Simulation summary

## LiCo2O4 [P2/m], neutral Co vacancy (site 1 of 2), 28-atom cell
DFT (PBEsol) results
density of states within about 0.4 eV of the Fermi level: 0.543 states/eV per atom
spin polarisation near the Fermi level: -61.30 %
net spin moment of the cell: 6.992 μB
largest spin moment on one atom: 0.740 μB